platinum [Fm$\bar{3}$m, #225], (5 -1 1) surface, miscut from (100), without reconstruction | RPBE on rescaled PBEsol geometries (remark: not checked against measurements) | γ$_{surf}$: 1.54 J m-2
β-silicon nitride, Hf on the Si site paired with Hf on the Si site (Hf$_\text{Si}$–Hf$_\text{Si}$), charge 0, atom: Hf with 5 N at 1.98 to 2.87 Å, part of the defect | r2SCAN | Hf Bader charge q (ground state): 2.30 e
hafnium diboride [P6/mmm, #191], vacancy-mediated Ag diffusion, substitutional on the Hf site, paired with V_Hf | r2SCAN (remark: this method missed its lab check; may not be converged with the cell's size) | diffusion activation energy at constant vacancy concentration: 5.13 eV
4H-silicon carbide [P6$_3$mc, #186], Ga on the Si site paired with B on the Si site (Ga$_\text{Si}$–B$_\text{Si}$), 4H polytype, charge -1, spin 1/2, on the hexagonal site of Si and the hexagonal site of Si, about C1 symmetry, nucleus: Si with 4 C at 1.88 to 1.90 Å, 1.89 Å from the atom with the most spin | r2SCAN on HSE06 geometries | atomic spin population (Voronoi partitioning): 0.002 electrons
hexagonal gallium nitride, P on the N site paired with As on the N site (P$_\text{N}$–As$_\text{N}$), spin-1/2 center with charge +1 and roughly C1 symmetry | r2SCAN on HSE06 geometries | combined contribution of all arsenic atoms to the net spin magnetisation: 0.28 electrons | combined contribution of all gallium atoms to the net spin magnetisation: 0.18 electrons | combined contribution of all nitrogen atoms to the net spin magnetisation: 0.29 electrons | combined contribution of all phosphorus atoms to the net spin magnetisation: 0.24 electrons
a free-standing (010) film of 10 cation layers cut from θ (C2/m) Al2O3, indexed on a 11.8 × 2.9 × 5.6 Å cell, with 3 H2O taken up on each face per 64 Å² cell | one-shot HSE06 on r2SCAN+rVV10 orbitals and geometries (remark: not checked against measurements; sensitive to the arrangement of H; the k-mesh can miss a band edge) | bulk-referenced electron affinity (average of the two surfaces): 1.67 eV
zinc-blende ZnS [F-43m], Si on S's site | r2SCAN with HSE06 band edges + a polaron self-interaction correction (remark: may be too deep; the host's gap may be too narrow) | E(-/2-) - E$_{VBM}$: 2.63 eV | E$_{CBM}$ - E(-/2-): 0.75 eV
fluorinated monoclinic HfO2(001), with 7.6 bridging F per nm², then modified (added HF: 5.7 per nm²), recoil ejection of H2O from the surface, whole H$_2$O group kicked along the outward surface normal, 1 O–Hf bond to the surface, group's O atom 0.31 Å below the topmost atom, 1.06 nm² cell, 0 K | r2SCAN molecular dynamics (remark: not checked against measurements) | kinetic energy left in the outward centre-of-mass motion of H$_2$O once free of the surface, estimated for a recoil of 1.658 eV: 0.14 eV | kinetic energy left in the outward centre-of-mass motion of H$_2$O once free of the surface, estimated for a recoil of 2.764 eV: 1.21 eV
one Cl atom replacing one O atom in amorphous Ga-Zn oxide (Ga:Zn atomic ratio 1:5) | DD-PBE0 (remark: a learned potential made the glass; not checked against measurements) | standard deviation over sites of the Fermi level, counted upwards from the conduction band minimum, at which the ion takes two electrons and parts into a neutral O vacancy and a distant ion (charge +1): 0.34 eV
Cl-adsorbed In$_{0.5}$Ga$_{0.5}$As(110) (θ = 12.3 Cl/nm², initially adsorbate-free surface), removal of one surface atom as GaCl3(g), 1.46 nm² slab cell | rev-vdW-DF2//r2SCAN+rVV10 (remark: not checked against measurements; a rebuilt layer, which a real surface needn't reach; an upper bound; the alloy is an ordered stand-in) | lowest removal energy found among the sites, with any ligands supplied by the surface: 1.00 eV
isolated Hf adatom at the A step of stepped Ru(0001) (square microfacet) | r2SCAN+rVV10 (remark: this method missed its lab check on metal adatoms; the slab's magnetism may be an artefact) | adsorption energy of the adatom attached to the step from the lower terrace, free-atom reference (negative = bound): -8.493 eV
amorphous 10:1:1 indium-gallium-zinc oxide, Zn atom (bonded to 5 O; 3.76 Å from the defect) at an O vacancy holding one H (charge -1; as H on metal; the missing O was bonded to 3 In and 1 Ga; nearest metals In at 1.8 Å, Ga at 1.9 Å, In at 2.4 Å, In at 2.8 Å and In at 3.4 Å) | r2SCAN (remark: such values missed their lab check; a learned potential made the glass; it may ionize in a larger cell; metals trap two of the electrons, and in HSE06 such forms are almost never as stable as charge +1) | ⁶⁷Zn quadrupole coupling constant (C_Q): 11.8 MHz | η$_Q$: 0.67
amorphous phase of Ta$_3$N$_5$, one Ar atom | r2SCAN on r2SCAN+rVV10 geometries (remark: not checked against measurements; a learned potential made the glass; in some cells a lower path may be missing, or what the saddle joins is unconfirmed, or the barrier is only a lower bound for its path, or counted from a lower form of the glass) | median percolation barrier for diffusion through 5 glass cells, each measured from its deepest site: 4.70 eV
Al$_{0.25}$Ga$_{0.75}$N with Si$_3$N$_4$ films on its polar faces, N atom (bonded to 3 Si at 1.74 to 1.79 Å; 3.6 Å from the defect's centre; 3.6 Å into the amorphous Si3N4 from the interface at the metal face (0001) of Al0.25Ga0.75N) at an N vacancy (charge +1; 5.3 Å into the amorphous Si3N4 from the interface at the N face (000-1) of Al0.25Ga0.75N) in a stack | PBEsol ΔSCF on HSE06 geometries (remark: atoms' shifts narrowly missed their lab check; one small model of the interface; includes a wider rearrangement of the stack; includes this model's interface dipole) | N 1s core-level shift (CLS) from the mean binding energy inside the Al$_{0.25}$Ga$_{0.75}$N in the absence of the defect: 0.01 eV | initial-state term of the N 1s XPS chemical shift, measured from the mean peak position within the Al$_{0.25}$Ga$_{0.75}$N layer of the defect-free model: -0.52 eV | N 1s final-state shift vs. the average peak position in the interior of the pristine Al$_{0.25}$Ga$_{0.75}$N: 0.53 eV
quartz (silica) [P3$_2$21, #154], N on the O site paired with C on the O site (N$_\text{O}$–C$_\text{O}$), lowest-energy configuration for each charge state | r2SCAN (remark: depends on the cell's size; not checked against measurements) | pressure coefficient of ε(+1/0) − E$_V$: 49 meV/GPa | d[E$_C$ − ε(+1/0)]/dP: 44 meV/GPa
cubic yttrium oxide, N on the O site paired with Al on the Y site (N$_\text{O}$–Al$_\text{Y}$), charge 0, spin 1/2, on the Y site with 6 O at a mean 2.28 Å, about C1 symmetry, nucleus: Y with 5 O at 2.23 to 2.34 Å and 1 N at 2.46 Å, 2.46 Å from the atom with the most spin | HSE06 | atomic spin population (Voronoi partitioning): -0.004 electrons | integrated s spin density inside the atomic PAW sphere: -0.001 electrons | site-projected net spin of p character (PAW sphere): -0.004 electrons | d contribution to the site's PAW-sphere spin magnetisation: -0.004 electrons | N$_f$↑ − N$_f$↓ in the atom's PAW sphere: 0.001 electrons